DFT results

When Co3InSn5 (space group P6/mmm) is calculated with r2SCAN, the 3d orbital population per Co atom (occupied states) is 7.9, the normalized first moment of the occupied Co 3d projected density of states about E_F is -2.06 eV, the 5s orbital population per In atom (occupied states) is 1.6, the normalized first moment of the occupied In 5s projected density of states about E_F is -4.35 eV, the 5p orbital population per In atom (occupied states) is 1.4 and the normalized first moment of the occupied In 5p projected density of states about E_F is -4.10 eV.
We ran r2SCAN on Nb2Ni2Sn (space group P42/mnm) and found that its 5p orbital population per Sn atom (occupied states) is 2.9 and its normalized first moment of the occupied Sn 5p projected density of states about E_F is -4.05 eV.
When KBaFeF6 (space group P312) is calculated with r2SCAN+U, the 2p orbital population per F atom (occupied states) is 5.8 and the occupied F 2p band center relative to the valence band maximum is -1.69 eV.
When SrPd2SiAs (space group I4mm) is calculated with r2SCAN, the 4d orbital population per Pd atom (occupied states) is 9.4, the normalized first moment of the occupied Pd 4d projected density of states about E_F is -3.40 eV, the 3p orbital population per Si atom (occupied states) is 2.9, the normalized first moment of the occupied Si 3p projected density of states about E_F is -3.51 eV, the 4s orbital population per As atom (occupied states) is 1.6 and the normalized first moment of the occupied As 4s projected density of states about E_F is -11.37 eV.
When C18H10Cl2O2 (space group P-1) is calculated with r2SCAN+rVV10, the 3p orbital population per Cl atom (occupied states) is 5.1 and the occupied Cl 3p band center relative to the valence band maximum is -2.68 eV.
We ran r2SCAN on La6RhIr2 (space group C2/c) and found that its 5d orbital population per Ir atom (occupied states) is 8.0 and its normalized first moment of the occupied Ir 5d projected density of states about E_F is -2.93 eV.
When Co2RhPt3 (space group Cmmm) is calculated with r2SCAN, the 3d orbital population per Co atom (occupied states) is 7.6, the normalized first moment of the occupied Co 3d projected density of states about E_F is -2.82 eV, the 4d orbital population per Rh atom (occupied states) is 8.2, the normalized first moment of the occupied Rh 4d projected density of states about E_F is -2.72 eV, the 5d orbital population per Pt atom (occupied states) is 9.0 and the normalized first moment of the occupied Pt 5d projected density of states about E_F is -3.75 eV.
When PdInIrO6 (space group P-31c) is calculated with r2SCAN, the 4d orbital population per Pd atom (occupied states) is 7.9, the normalized first moment of the occupied Pd 4d projected density of states about E_F is -4.72 eV, the 5s orbital population per In atom (occupied states) is 0.6, the normalized first moment of the occupied In 5s projected density of states about E_F is -6.44 eV, the 5p orbital population per In atom (occupied states) is 0.7 and the normalized first moment of the occupied In 5p projected density of states about E_F is -5.25 eV.
When La6CoCl11 (space group P42/n) is calculated with r2SCAN+rVV10, the 3p orbital population per Cl atom (occupied states) is 5.4 and the occupied Cl 3p band center relative to the valence band maximum is -5.31 eV.
When Ba3Rh(CN)3 (space group P63/m) is calculated with r2SCAN, the 5p orbital population per Ba atom (occupied states) is 5.9, the occupied Ba 5p band center relative to the valence band maximum is -14.04 eV, the 4d orbital population per Rh atom (occupied states) is 8.1, the occupied Rh 4d band center relative to the valence band maximum is -3.31 eV, the 2p orbital population per C atom (occupied states) is 2.7 and the occupied C 2p band center relative to the valence band maximum is -5.85 eV.
When Cs3Hg2Br7 (space group Cmmm) is calculated with r2SCAN+rVV10, the 5p orbital population per Cs atom (occupied states) is 6.0, the occupied Cs 5p band center relative to the valence band maximum is -7.42 eV, the 5d orbital population per Hg atom (occupied states) is 10, the occupied Hg 5d band center relative to the valence band maximum is -6.06 eV, the 4p orbital population per Br atom (occupied states) is 5.6 and the occupied Br 4p band center relative to the valence band maximum is -1.71 eV.
We ran r2SCAN on Cu2GaSe3 (space group Cc) and found that its 3d orbital population per Cu atom (occupied states) is 9.7, its normalized first moment of the occupied Cu 3d projected density of states about E_F is -2.20 eV, its 4s orbital population per Ga atom (occupied states) is 1.1, its normalized first moment of the occupied Ga 4s projected density of states about E_F is -7.55 eV, its 4p orbital population per Ga atom (occupied states) is 1.7 and its 4p orbital population per Se atom (occupied states) is 4.7.
When Pt8GaSi2 (space group C2/m) is calculated with r2SCAN, the 3p orbital population per Si atom (occupied states) is 2.7 and the normalized first moment of the occupied Si 3p projected density of states about E_F is -5.54 eV.
We ran r2SCAN on CsRb2K2ReO6 (space group C2/m) and found that its 5d orbital population per Re atom (occupied states) is 3.8, its occupied Re 5d band center relative to the valence band maximum is -4.17 eV, its 2p orbital population per O atom (occupied states) is 5.0 and its occupied O 2p band center relative to the valence band maximum is -1.59 eV.
We ran r2SCAN on NdTb3S6 (space group P21/m) and found that its 5d orbital population per Nd atom (occupied states) is 1.8, its 5d orbital population per Tb atom (occupied states) is 1.8, its 3p orbital population per S atom (occupied states) is 4.7 and its occupied S 3p band center relative to the valence band maximum is -2.13 eV.
When La8RhCu2 (space group C2/m) is calculated with r2SCAN, the 3d orbital population per Cu atom (occupied states) is 9.6 and the normalized first moment of the occupied Cu 3d projected density of states about E_F is -3.18 eV.